First-principles data

Cs3KRb2Se6 (Imm2) / r2SCAN (remark: doubtful) / harmonic mean of the directional hole effective masses 2.029 m_0
C18H16Cl2N4O2Se2 (P-1) / LDA / harmonic mean of the directional hole effective masses 4.629 m_0
Pb4SSeTe2 (Imma), sheared by +4.5% between the [010] and [001] axes / r2SCAN / harmonic mean of the directional hole effective masses 0.134 m_0 / strain energy 3.376 meV/atom / shear stress τ 0.766 GPa
C28H26Ge2 (P-1) / r2SCAN+D3(BJ) (remark: doubtful) / harmonic mean of the directional hole effective masses 3.130 m_0
B1 aluminum nitride, +0.75% [001] uniaxial strain / WC / harmonic mean of the directional hole effective masses 0.668 m_0
CsRbCu4Cl4I2 (Pm) / r2SCAN (remark: doubtful) / harmonic mean of the directional hole effective masses 2.908 m_0
C6H4F4Br2N2 (P-1), lattice parameters set to C6H4F4I2N2 values / rVV10 (remark: doubtful) / harmonic mean of the directional hole effective masses 2.291 m_0
Cd8SeTe7 (Pmm2) / LDA / harmonic mean of the directional hole effective masses 0.096 m_0
Cs3ReO4 (I-42m) / PBEsol / harmonic mean of the directional hole effective masses 2.667 m_0
HgN3 (P21/c), at 0.5 GPa / rev-vdW-DF2 / harmonic mean of the directional hole effective masses 0.720 m_0
boron nitride (BN) (Fmm2), sheared by +3% between the [100] and [010] axes / rev-vdW-DF2 / harmonic mean of the directional hole effective masses 0.925 m_0 / strain energy 0.290 meV/atom / shear stress τ 0.342 GPa
Li2PbF6 (R3) / LDA (remark: doubtful) / harmonic mean of the directional hole effective masses 5.081 m_0